First-principles data

[r2SCAN with a full core hole] reduced-density amorphous InGaZnO₄ (ρ = 5.24 g cm⁻³), O atom (neighbours Zn at 1.97 Å (which has 5 O), In at 2.06 Å (5 O), In at 2.06 Å (5 O)), defect-free, melt-quenched sample 2, broadened by 1 eV, energy scale aligned to the experimental peak of ZnO (remark: such values missed their lab check; a learned potential made the glass): O K-edge NEXAFS peak position (5th of 5) = 545.5 eV